amorphous Ga-Zn oxide (Ga:Zn = 2:1), Ga atom (bonded to 5 O; 2.60 Å from the defect) at interstitial H (charge +1; as a hydroxyl; nearest metals Ga at 2.3 Å, Ga at 2.4 Å, Ga at 2.6 Å, Zn at 2.6 Å and Zn at 3.0 Å)
functional: HSE06 on r²SCAN geometries
remark: such values missed their lab check; a learned potential made the glass
quadrupole coupling C_Q of ⁷¹Ga: -24.8 MHz

amorphous In-Ga-Zn-O (In:Ga:Zn = 1:4:1), O atom (bonded to 1 In and 2 Ga; 3.85 Å from the defect) at interstitial H (charge -1; as a hydroxyl; nearest metals Zn at 2.3 Å, Ga at 2.3 Å, In at 2.5 Å, Ga at 2.8 Å and Ga at 3.0 Å)
functional: r²SCAN
remark: such values missed their lab check; a learned potential made the glass; metals trap two of the electrons, and in HSE06 such forms are almost never as stable as charge +1
quadrupole coupling C_Q of ¹⁷O: 5.72 MHz
field-gradient asymmetry η: 0.41

4H-SiC(0001), with one OH on each top Si atom, ordered monolayer of the aminosilane C16H34F3NSi (O-H* + R-SiMe2(NMe2) → O-SiMe2R* + HNMe2, R = 12,12,12-trifluorododecyl), 2.04 molecules per nm², 1 per cell
functional: BEEF-vdW on rev-vdW-DF2 geometries
remark: not checked against measurements; on the hexagonally stacked one of this polytype's two terraces; the reference surface relaxed to a lower form
reaction energy per molecule (from the uncoated surface and the gas, negative if favourable): -0.84 eV

zinc-blende ZnS (F-43m), interstitial Al
functional: G0W0 from r²SCAN + r²SCAN relaxation energies
remark: a lower state may be missing; the guest may have taken a host atom's site; the host's gap may be too narrow; not converged with the cell's size; not checked against measurements
transition level above valence band (+1/-1): 3.50 eV